Calculated properties

Within DFT (PBEsol), RhYH3 [Pm-3m, no. 221] is found to have a phonon-limited resistivity at 300 K along the best direction of 16.19 μΩ cm, a ratio of the highest to the lowest resistivity by direction of 1.00, a phonon-limited resistivity at 77 K by Ziman's formula of 2.44 μΩ cm, a rise of the phonon-limited resistivity with temperature at 300 K of 0.43 % per K, a Drude lifetime of the electrons at 300 K of 9.1 fs and a plasma energy in PBEsol of 5.77 eV.
Within r²SCAN+rVV10, Ga4Ni3Na8 [P-3m1, no. 164] is found to have a density of 2.56 g/cm³, an energy above competing phases of 48 meV/atom, a cohesive energy of 2.55 eV/atom and a states at Fermi level of 0.43 per eV per atom.
Li3NaN [R3m, no. 160] was studied in r²SCAN+rVV10, from the optical spectrum, where its plasma energy of the free electrons equals 2.83 eV.
Within hybrid DFT (HSE06), Nb2ZrO6F2 [Cmm2, no. 35] is found to have a calculated band gap of 3.78 eV.
NaGeBr3 [R3c, no. 161] was studied in PBEsol, of the electrons alone, at long wavelengths, where its refractive index equals 2.235 and its birefringence equals 0.038.
YBC [Pnnm, no. 58] was studied in DFT (r2SCAN), where its calculated band gap equals 0.00 eV.
Within DFT (r2SCAN), CsTlBr2F2 [P4/mmm] is found to have a density of 4.97 g/cm³ and an energy above competing phases of 49 meV/atom.
SnRuScLi [F-43m, no. 216] was studied in DFT (PBEsol), where its logarithmic mean energy of the phonons that couple equals 16.5 meV, its London penetration depth without defects equals 53 nm, its coherence length without defects equals 328 nm, its spread of the superconducting gap over the Fermi surface equals 25 % and its product of λ and the phonons' mean square energy equals 207 meV².